* amorphous HfO2 with 6.7 OH per nm², reaction O-H* + Hf(NMe2)4 → O-Hf(NMe2)3* + HNMe2 (Hf(NMe2)4 = tetrakis(dimethylamido)hafnium) at a full inhibitor layer of butyl(dimethylamino)dimethylsilane (bound by SiMe2(nBu)(NMe2) + H* → SiC6H15* + C2H7N; 2.5 per nm²), less one molecule per cell,, 1.19 nm² cell, gas at 10 Pa: transition-state theory on HSE06-D3(BJ)//r2SCAN+rVV10 (remark: not checked against measurements; one patch of a glass that a learned potential made; with estimated vibrations) log10(net TOF / s⁻¹) at 150 °C, without competing reactions -0.2, log10(net TOF / s⁻¹) at 250 °C, without competing reactions -1.4, log10(net TOF / s⁻¹) at 350 °C, without competing reactions -2.3
* clean TiN(100) surface, H2 adsorbed on a full inhibitor layer of 1-hexyne (bound by BuCCH → C6H9* + ½ H2; 5.6 per nm²), slab cell with a surface area of 1.78 nm²: r2SCAN+rVV10 difference in cell dipole moment, after minus before adsorption (positive if its positive end points outward) 0.04 e Å, adsorbate-induced work function shift -0.04 eV, vibrational zero-point term in the adsorption energy 0.14 eV, entropy change upon adsorption within the harmonic approximation, T = 250 °C, p = 1 bar -110 J/(mol K)
* amorphous SiO2 with 4.1 OH per nm², reaction O-[C3H9Si]* + AlH3(NMe3) → O-AlH2(NMe3)* + [C3H9Si]H (AlH3(NMe3) = trihydrido(trimethylamine)aluminium) at a full inhibitor layer of (dimethylamino)trimethylsilane (bound by SiMe3(NMe2) + H* → SiC3H9* + C2H7N; 2.8 per nm²), less one molecule per cell,, 1.45 nm² cell: r2SCAN+rVV10 (remark: not checked against measurements; one patch of a glass that a learned potential made; the slab has a lower form) reaction energy with the products still adsorbed, referenced to the separated reactants -0.95 eV, reaction energy from the separated reactants to the separated products -0.43 eV
* Ru(0001), with a full layer of H in fcc hollows, reaction MoOCl4 → MoOCl3* + Cl*, 1.01 nm² cell: rev-vdW-DF2//r2SCAN+rVV10 (remark: not checked against measurements) reaction energy with the products still adsorbed, referenced to the separated reactants -0.16 eV